DFT results

| crystal | symmetry | system | method | remark | result |
|---|---|---|---|---|---|
| dimolybdenum nitride (Mo₂N) | I4₁/amd, no. 141 | vacancy-assisted titanium migration, on Mo's site, paired with a vacancy of Mo | HSE06 on r2SCAN geometries | not checked against measurements; the host's order may not be its lowest; the perfect host can distort, which makes this less sure; a lower path may be missing; a hybrid on so coarse a k-mesh is unreliable in a metal; activation energies built on it missed their lab check | migration barrier (within the (001) plane) 2.79 eV |
| tantalum mononitride (TaN) | P-6m2, no. 187 | vacancy-assisted aluminum migration, on Ta's site, paired with a vacancy of Ta | optB86b-vdW on r2SCAN geometries | not checked against measurements; a structure wasn't relaxed in its final electronic state; activation energies built on it missed their lab check | migration barrier (within the (001) plane) 3.37 eV; upper bound on the migration barrier (in all three dimensions) 4.14 eV; top of the highest hop in which the guest moves (above the lowest guest-vacancy pair) 1.14 eV |